Calculated properties

With DFT (r2SCAN), we obtain for Zr5Sb3S [P63/mcm] a magnetic moment of 0.00 μB per atom.
Calculations on KLiCrO4 [P63] with DFT (r2SCAN) yield a computed band gap of 3.21 eV.
Calculations on Ca4FeSe5 [R-3m] with DFT (r2SCAN) yield a density of 4.15 g/cm³, an energy above competing phases of 79 meV/atom and a cohesive energy of 4.43 eV/atom.
With DFT (r2SCAN), we obtain for CuFeVO5 [P-1] a largest atomic moment of 3.78 μB, a magnetisation of 0.00 T and a lead of parallel spins over the best other order of -195 meV per magnetic atom.